First-principles data

[HSE06] V_Si near the Al2O3/Si(001) interface, 0.4 Å into the Si from interface 2, the lower (001) face of Si against Al2O3, at a site bonded to 2 O + 2 Si (remark: one site in one model; the carrier is trapped on other atoms nearby; its rebonding leaves an atom further out short of a bond): M_tot (spin) for charge state +1 = 1 μB, shortest O–Si separation across the vacancy, charge state +1 = 1.76 Å, largest Hirshfeld-projected spin on any one atom, an Si atom, charge state +1 = 0.55 μB
[r2SCAN+rVV10 with HSE06 band edges] alpha-Sb2Te3, B incorporated on the Te sublattice (BTe), at the 6c position, 3 × Sb at ⟨d⟩ = 3.00 Å (remark: a charge may not be stable; a further charge may be stable; this method missed its lab check): minimum stable charge state = -3 e
[r2SCAN+rVV10] hydroxylated (-111) surface of monoclinic HfO2 with 2.3 terminal and 2.3 bridging OH groups per nm², Si atom (bonded to 2 H and 2 N, and to O of the surface) of intact adsorbed SiH2(NMe2)2, adsorbate coverage of 0.76 per nm² (remark: a bond of the surface opens): length of the shortest silicon–hydrogen bond = 1.57 Å, longest Si-H bond distance = 1.62 Å, length of the shortest silicon–nitrogen bond = 1.71 Å, longest Si-N bond distance = 1.82 Å, adsorbate–surface Si–O bond length = 1.72 Å, Δz above the uppermost heavy atom of the adsorbate-free surface = 0.3 Å
[r2SCAN+rVV10] wurtzite Al0.67Sc0.33N(0001) capacitor with short-circuited Mo(110) electrodes, 8 cation planes thick, ordered alloy with zigzag chains of the rarer cation, at -2% biaxial strain, bcc Mo strained to fit the film, abrupt single-domain model (remark: not checked against measurements; the electrode is strained by up to 6.3%): out-of-plane electric field in the film (negative when opposite to the polarization) = 3.6 MV/cm
[RPBE] zinc substituting for copper at the (211) twin boundary in θ-CuAl2, one impurity atom per 0.74 nm² (remark: not checked against measurements): Rice-Wang embrittlement energy per solute atom, signed negative for embrittlers and positive for cohesion enhancers, solute at its lowest-energy site on either fracture surface = -0.26 eV
[r²SCAN] amorphous In-Zn-O with In:Zn = 1:3, Zn atom (bonded to 4 O; to 3 O without the defect; 3.92 Å from the defect) at interstitial H (charge +1; as a hydroxyl; nearest metals Zn at 2.4 Å, Zn at 2.5 Å, In at 2.6 Å, In at 2.9 Å and Zn at 2.9 Å) (remark: such values missed their lab check; a learned potential made the glass; includes a lasting rearrangement of the glass): ⁶⁷Zn NQCC (C_Q) = 30.4 MHz, EFG asymmetry parameter η = 0.36
[r2SCAN+rVV10//rev-vdW-DF2] Al(CH3)3 on Al/Co-terminated CoAl(110) with 3.3 preadsorbed PF3 per nm², cell cross-section 0.91 nm^2 (remark: the same calculation in rev-vdW-DF2 missed its lab check on clean surfaces; it may split as it lands; the slab's lower magnetic state isn't used): E_ads (negative if bound) = -1.31 eV
[r2SCAN+rVV10] Cl-covered Rh(111) at a coverage of 1.3 Cl atoms/nm², starting from the clean surface, 0.75 nm^2 surface supercell (remark: from a provisional projection; its electronic state is in doubt; r2SCAN+rVV10's magnetism here may be an artefact): average per-bond ICOHP of a 3-fold rhodium-coordinated chlorine adatom at an fcc site (Cl–Rh bonds) = -1.85 eV, average ICOBI(Cl–Rh) (added Cl at fcc site, bound to 3 Rh) = 0.26
[transition-state theory with Eckart tunneling on PW6B95-D3(BJ)//ωB97X-D3(BJ)] gas-phase reaction Al(C2H5)F2 + HF → AlF3 + C2H6 (remark: the same calculation in ωB97M-V missed its lab check on rates; overstated, as the saddle lies below the reactants): common logarithm of the high-pressure limiting rate coefficient in cm³ molecule⁻¹ s⁻¹ at 100 °C = -10.8, common logarithm of the high-pressure limiting rate coefficient in cm³ molecule⁻¹ s⁻¹ at 200 °C = -11.3, common logarithm of the high-pressure limiting rate coefficient in cm³ molecule⁻¹ s⁻¹ at 300 °C = -11.6, common logarithm of the high-pressure limiting rate coefficient in cm³ molecule⁻¹ s⁻¹ at 400 °C = -11.8
[r2SCAN with semicore states] amorphous Ga-Zn oxide (Ga:Zn = 2:1), O atom (bonded to 2 Ga and 1 Zn at 1.83 to 1.95 Å) (the 4th highest in coupling of 4 such), defect-free, quenched sample 6 (remark: such values missed their lab check; a learned potential made the glass): C_Q(¹⁷O) = 4.63 MHz
[HSE06] Al2MgO4 spinel, Ag incorporated on the Al sublattice (AgAl) (remark: this charge state isn't settled): r_min(Ag–O), charge state q = -1 = 2.12 Å, magnitude of the Ag displacement from its lattice site for defect charge -1 = 0.00 Å, r_min(Ag–O), charge state q = -2 = 2.29 Å, magnitude of the Ag displacement from its lattice site for defect charge -2 = 0.05 Å
[DD-r2SCAN] tetragonal rutile SnO2, Mn incorporated on the Sn sublattice (MnSn), N↑ − N↓ equivalent to 3 μB at q = 0 and 4 μB at q = -1 (remark: such values missed their lab check): Franck–Condon relaxation energy in charge state 0 after a vertical transition from charge state -1 = 1.11 eV, Huang-Rhys parameter for charge state 0, from the relaxed geometry of charge state -1 = 20, effective vibrational energy ħΩ of the charge 0 state along the 0/-1 configuration coordinate = 51 meV, Franck–Condon relaxation energy in charge state -1 after a vertical transition from charge state 0 = 1.21 eV, Huang-Rhys parameter for charge state -1, from the relaxed geometry of charge state 0 = 23, effective vibrational energy ħΩ of the charge -1 state along the 0/-1 configuration coordinate = 48 meV